First-principles data

Formula, Space group, Case, Theory, Remark, Energy stored in the relaxed damage [eV]
ordered In0.5Ga0.5As, -, "knocked-on arsenic atom, CuAu-ordered zinc blende, PKA bonded to 2 Ga and 2 In, 144-atom supercell, 0 K, recoil along [1 -0.47 -0.69], 56° from the nearest bond direction, impact parameter 1.2 Å to the In atom 4.8 Å ahead, single trajectory at E_PKA = 13.1 eV", HSE06 on r²SCAN geometries, not checked against measurements, 6.43
Al1 As1, F-43m, "knocked-on arsenic atom, single 11.9 eV recoil event, 4 Al nearest neighbours, 144-atom supercell at 0 K, initial velocity ~3° from [-1-1-1] and 3° from the vector to one of those neighbours, aimed to miss the Al atom 2.5 Å ahead by 0.1 Å", HSE06 on r²SCAN geometries, not checked against measurements, 5.48
C1 Si1, P6_3mc, "knocked-on carbon atom, polytype 4H, PKA site: one of the inequivalent sites, coordination: 4 Si, cell: 192 atoms, 0 K, recoil angle: ~3° to [10-10] and 59° to a bonded neighbor's direction, impact parameter: 0.7 Å to Si at 3.5 Å along the recoil axis, recoil energy: 32.6 eV, one trajectory", r²SCAN, "not checked against measurements; run without spin, though a magnetic state lies lower", 11.71
Ga1 N1, P6_3mc, "knocked-on nitrogen atom, B4 (wurtzite) structure, knock-on atom with 4 bonds to Ga, 192-atom box at 0 K, knock-on direction [-1 0.57 0.43 0.55], 33° from aiming at a first neighbour, Ga atom at forward distance 1.6 Å and lateral offset 1.1 Å, one simulation with 17.2 eV initial kinetic energy", PBEsol on r²SCAN geometries, not checked against measurements, 7.41
Hf1 O2, -, "knocked-on hafnium atom, monoclinic P2_1/c baddeleyite structure with a < b < c and β = 99°, CN = 7 (O), 192-atom cell, 0 K, knock-on about 3° from the direction straight at one bonded neighbour, 3° off aiming at a bonded neighbour, 112° to [001], line of flight 0.2 Å from the O atom 2.0 Å in front, one MD trajectory after a 51.4 eV recoil", HSE06 on r²SCAN geometries, not checked against measurements, 13.66
Ga1 P1, F-43m, "knocked-on gallium atom, single 18.8 eV recoil event, 4 P nearest neighbours, 144-atom supercell at 0 K, initial velocity ~3° from [100] and 53° from the vector to one of those neighbours, aimed to miss the P atom 4.2 Å ahead by 1.8 Å", RPBE on r²SCAN geometries, not checked against measurements, 6.16
Ga1 Sb1, F-43m, "knocked-on gallium atom, single 13.1 eV recoil event, 4 Sb nearest neighbours, 144-atom supercell at 0 K, initial velocity ~3° from [100] and 53° from the vector to one of those neighbours, aimed to miss the Sb atom 4.7 Å ahead by 2.0 Å", r²SCAN, not checked against measurements, 1.40
Se2 W1, -, "knocked-on selenium atom, 2H stacking, CN = 3 (W), 150-atom cell, 0 K, cell parameters from r2SCAN+rVV10, launched in the [-0.18 -0.82 1 0.12] direction, 50° off the nearest bond, miss distance 0.8 Å from the W atom 4.1 Å in front, one MD trajectory, 51.4 eV PKA", HSE06 on r²SCAN geometries, not checked against measurements, 6.91
Al1 Sb1, F-43m, "knocked-on aluminum atom, single 13.1 eV recoil event, 4 Sb nearest neighbours, 144-atom supercell at 0 K, initial velocity ~3° from [111] and 3° from the vector to one of those neighbours, aimed to miss the Sb atom 2.7 Å ahead by 0.1 Å", HSE06 on r²SCAN geometries, not checked against measurements, 4.94
O2 Si1, -, "knocked-on silicon atom, α-quartz prototype, PKA CN = 4 (O), N = 180 atoms, T = 0 K, v0 along [-0.41 0.18 0.24 -1], 51° to a PKA→neighbor bond, impact parameter b = 1.2 Å for O 1.1 Å downrange, E_PKA = 32.6 eV, single run", r²SCAN, not checked against measurements, 9.51